Computed values

At the DFT-r2SCAN level, Ca2Pd6As3 (P31m) shows a density of states within about 0.4 eV of the Fermi energy of 0.315 states/eV per atom.
According to r2SCAN+SOC, the (100) surface of ordered Hg0.5Zn0.5Te (Pna2_1) (11.5 Å film) has a computed bandgap energy of 1.1 eV.
According to DFT-PBEsol, a thin film exposing the (110) face of Ta3W (about 9 Å thick, with Mo for the outermost W) has a workfunction of 4.7 eV.
At the DFT-HSE06 level, neutral Au(Pd) in Pd6AuSn12 (R-3) (38-atom cell, from the pure elements) (remark: doubtful: it includes the strain energy of another functional's geometry) shows an E_form of 1.0 eV.
At the DFT-r2SCAN level, Zr6FeAs2 (P-62m) shows a density of states within about 0.4 eV of the Fermi energy of 0.868 states/eV per atom.
At the HISS level, the (010) surface of Hg3STe2 (Cmc21) (7.7 Å film) shows a computed lowest direct bandgap of 1.667 eV.
According to DFT-r2SCAN, Cd(In) in HfZrInAl (P4mm) (1 in 8) has a density of states within about 0.4 eV of the Fermi energy of 0.626 states/eV per atom.
According to SevenNet-0 (machine-learned potential), Mg6Zn2SeS5Te2 (Fmm2) has a B0 of 46 GPa.